the gas-phase oxidative addition Ru(C2H5)Cp(CO) + SiH2Cl2 → RuH(SiHCl2)(C2H5)Cp(CO)
functional: r2SCAN-D4//ωB97X-D3(BJ)
remark: the same calculation in ωB97M-V missed its lab check on activation energies
enthalpy of the singlet transition state relative to the separated reactants at 298 K: 36.5 kJ/mol

Ni(dmap)2 + H → Ni(CH₃N(CH₃)CH₂C(CH₃)O)(dmap) + H₂ (abstraction, gas phase), dmap: 1-dimethylamino-2-propoxide
functional: ωB97M-V//ωB97X-D3(BJ)
remark: this method missed its lab check on activation energies
298 K activation enthalpy for the doublet channel measured from the separated-reactant asymptote: 2.5 kJ/mol

gas-phase reaction HfCp(NMe2)3 + H2O → Hf(NMe2)3(OH) + CpH
functional: ωB97M-V//PBE0-D3(BJ)
remark: not checked against measurements; the barrier from the reactants' complex may be much higher
Δ‡H (one step, 298 K, from separated reactants): 71.7 kJ/mol
ΔG‡ (298 K, 1 bar), one step, relative to separated reactants: 117 kJ/mol
ΔG‡ (500 K, 1 bar), one step, relative to separated reactants: 149 kJ/mol
ΔG‡ (700 K, 1 bar), one step, relative to separated reactants: 180 kJ/mol

reaction of Nb(CH₃)₃Cl₂ with SiH₄ to form Nb(SiH₃)(CH₃)₂Cl₂ and CH₄ in the gas phase
functional: PBE0-D3(BJ)//ωB97X-D3(BJ)
remark: not checked against measurements
enthalpy of the singlet transition state relative to the separated reactants at 298 K: 88.5 kJ/mol

reaction of WOCl₄ with SiH₄ to form WO(SiH₃)Cl₃ and HCl in the gas phase
functional: PW6B95-D3(BJ)//ωB97X-D3(BJ) (ωB97X-V for some structures)
remark: not checked against measurements
enthalpy of the singlet transition state relative to the separated reactants at 298 K: 126.1 kJ/mol

gas-phase insertion reaction of SiF₂ with MoO₂Cl₂ giving MoO₂(SiClF₂)Cl
functional: r2SCAN-D4//ωB97X-D3(BJ)
remark: the same calculation in ωB97M-V missed its lab check on activation energies; a lower saddle may exist
enthalpy of the singlet transition state relative to the separated reactants at 298 K: -4.5 kJ/mol

the gas-phase ligand exchange AlH(CH3)2 + SiH2I2 → Al(CH3)2I + SiH3I
functional: PBE0-D3(BJ)//ωB97X-D3(BJ)
remark: not checked against measurements
enthalpy of the singlet transition state relative to the separated reactants at 298 K: -18.3 kJ/mol

gas-phase reaction Sn(iPr)(NMe2)3 + NH3 → Sn(iPr)(NH2)(NMe2)2 + HNMe2
functional: PBE0-D3(BJ)
remark: not checked against measurements; the barrier from the reactants' complex may be much higher
Δ‡H (one step, 298 K, from separated reactants): 37.1 kJ/mol
entropy of activation at 298 K and 1 bar (elementary step, from separated reactants): -164 J/(mol K)

gas-phase reaction Co(iPr-amd)2 → CoH(iPr-amd) + CH3CH(CH3)NC(CH3)NC(CH3)CH3, iPr-amd: N,N'-diisopropylacetamidinate
functional: r2SCAN+rVV10//PBE0-D3(BJ)
remark: the same calculation in ωB97M-V missed its lab check on main-group barriers; the saddle lies below the separated products
ΔH‡(298 K), single step: 141.7 kJ/mol

gas-phase reaction BCl2(NiPr2) → BCl2(NHiPr) + propene
functional: ωB97M(2)//PBE0-D3(BJ)
remark: not checked against measurements
one-step activation enthalpy at 298 K: 316.8 kJ/mol

gas-phase reaction Si(CH3)3(N(CH3)2) + Si(OH)2(OSiH3)2 → Si(CH3)3(OSi(OH)(OSiH3)2) + HN(CH3)2, second reactant: a molecular model of a geminal silanol; surface modeled: silica
functional: PW6B95-D3(BJ)//ωB97X-D3(BJ)
remark: not checked against measurements
enthalpy of the singlet transition state relative to the separated reactants at 298 K: 19.7 kJ/mol

gas-phase reaction S(OiPr)2 → S(OH)(OiPr) + propene
functional: ωB97M-V//PBE0-D3(BJ)
remark: not checked against measurements
one-step activation enthalpy at 298 K: 236.2 kJ/mol
ΔG^‡ for one step at 298 K, 1 bar: 230 kJ/mol
ΔG^‡ for one step at 500 K, 1 bar: 227 kJ/mol
ΔG^‡ for one step at 700 K, 1 bar: 224 kJ/mol

gas-phase reaction BEt3 + H2S → BEt2(SH) + C2H6
functional: CCSD(T)//PBE0-D3(BJ)
remark: not checked against measurements; the barrier from the reactants' complex may be much higher
Δ‡H (one step, 298 K, from separated reactants): 81.1 kJ/mol

gas-phase reaction GaH3 + H2O → GaH2(OH) + H2
functional: CCSD(T)//PBE0-D3(BJ)
remark: not checked against measurements; the barrier from the reactants' complex may be much higher
Δ‡H (one step, 298 K, from separated reactants): 47.1 kJ/mol

vapor-phase conversion of TaF₅ and SiH₂Cl₂ into TaClF₄ and SiH₂ClF by exchange of ligands
functional: PBE0-D3(BJ)//ωB97X-D3(BJ)
remark: not checked against measurements
enthalpy of the singlet transition state relative to the separated reactants at 298 K: 35.7 kJ/mol

the gas-phase reaction BMe2(NHtBu) → BMe2(NH2) + Me2C=CH2
functional: ωB97M(2)//PBE0-D3(BJ)
remark: not checked against measurements
one-step activation enthalpy at 298 K: 339.6 kJ/mol